Computed values

When the As_In defect in indium monophosphide (InP) (charge +2, atom: As with 4 P at 2.37 Å, part of the defect) is calculated with HSE06 ΔSCF on r²SCAN geometries (remark: such values missed their lab check; one k-point can split like atoms by about 0.3 eV), the As 3d XPS chemical shift vs. As on the In site (q = 0) is 1.73 eV.
We ran HSE06 ΔSCF on r²SCAN geometries on the As_O defect in monoclinic hafnium(IV) oxide (charge +1, on the O site with 3 Hf at 2.04 to 2.14 Å, atom: As with 2 O at 1.98 to 2.49 Å and 3 Hf at 2.50 to 2.61 Å, part of the defect) (remark: such values missed their lab check) and found that its As 3d XPS chemical shift vs. As on the Hf site (q = +1) is -4.15 eV.
We ran PBEsol ΔSCF on r²SCAN geometries on the As_Ge–As_Ge complex in germanium (Ge) (at the measured lattice, charge 0, atom: As with 3 Ge at 2.47 Å, part of the defect) (remark: such values missed their lab check; one k-point can split like atoms by about 0.3 eV; less sure, as charge may have moved towards the hole) and found that its As 3d XPS chemical shift vs. As on the Ge site (q = +1) is -0.88 eV.
We ran r²SCAN ΔSCF on HSE06 geometries on an As atom (bonded to 1 Ga at 2.47 Å, 1 As at 2.49 Å and 1 In at 2.65 Å; 2.3 Å from the defect's centre; 1.0 Å into the In0.5Ga0.5As from the interface) at a regular As-As bond with added H (charge +1; 1.4 Å into the In0.5Ga0.5As from the interface) in a stack of Al2O3 on the As-terminated (001) face of In0.5Ga0.5As (remark: atoms' shifts narrowly missed their lab check; one small model of the interface; the alloy is an ordered stand-in) and found that its As 3d chemical shift relative to the same atom in the absence of the defect is 0.14 eV.
We ran PBEsol ΔSCF on r²SCAN geometries on As on Si's site next to As on Si's site in diamond cubic Si in Fd-3m (charge 0, atom: As with 3 Si at 2.35 Å, part of the defect) (remark: such values missed their lab check; one k-point can split like atoms by about 0.3 eV) and found that its As 3d XPS chemical shift vs. As on the Si site (q = +1) is -1.26 eV.
We ran PBEsol ΔSCF on r²SCAN geometries on the V_Al defect in aluminium arsenide (AlAs) (charge -3, atom: As with 3 Al at 2.40 to 2.41 Å, 2.2 Å from the defect) (remark: such values missed their lab check) and found that its As 3d core-level binding energy shift from the defect-free crystal is -1.61 eV.
When the Ru_i defect in gallium monoarsenide (GaAs) (charge +2, atom: As with 4 Ga at 2.49 to 2.50 Å and 1 Ru at 2.80 Å, 2.8 Å from the defect) is calculated with r²SCAN ΔSCF (remark: such values missed their lab check; one k-point can split like atoms by about 0.3 eV), the As 3d core-level binding energy shift from the defect-free crystal is 0.62 eV, the initial-state term of ΔEB(As 3d) (defective minus perfect crystal) is 0.73 eV and the screening contribution to the As 3d binding-energy shift with respect to the pristine crystal is -0.11 eV.
We ran r²SCAN ΔSCF on the Sn_B defect in c-boron monoarsenide (charge +1, atom: As with 3 B at 2.05 Å and 1 Sn at 2.43 Å, 2.4 Å from the defect) (remark: such values missed their lab check) and found that its As 3d core-level binding energy shift from the defect-free crystal is 0.45 eV, its initial-state term of ΔEB(As 3d) (defective minus perfect crystal) is 0.54 eV and its screening contribution to the As 3d binding-energy shift with respect to the pristine crystal is -0.09 eV.